Simulation summary

amorphous SiO2 surface with OH at an areal density of 4.1 nm⁻², Cl atom (in C3H8ClOSi; bonded to Si; accepting an H bond from O) of the adsorbed product of the step O-Si(nPr)Cl2* + H2O → O-Si(nPr)Cl(OH)* + HCl (earlier: Si(nPr)Cl3 binds at O-H and loses Cl as HCl), 0.69 nm⁻² coverage by PBEsol ΔSCF on r2SCAN+rVV10 geometries (remark: not checked against measurements; one small patch, and a learned potential made the glass; the surface is metastable, as it has a lower form; the product may have lower forms) -> core-level Cl 2p3/2 binding-energy shift (relative to Cl bonded to Si in gaseous Si(nPr)Cl3) -0.61 eV